MnAl6 in Cmcm, Li substituting for Al (site 1 of 3), 1 in 24 by DFT-r2SCAN → density of states within about 0.4 eV of the Fermi level 0.384 states/eV per atom
Ag2In in Pnma by r2SCAN+SOC → density of states within about 0.4 eV of the Fermi level 0.276 states/eV per atom